Computed values

crystal; symmetry; method; closest La–P contact distance [angstrom]; closest La–Sn contact distance [angstrom]
La₅Sn₃P; P6₃/mcm, hexagonal; r²SCAN; 2.93; 3.36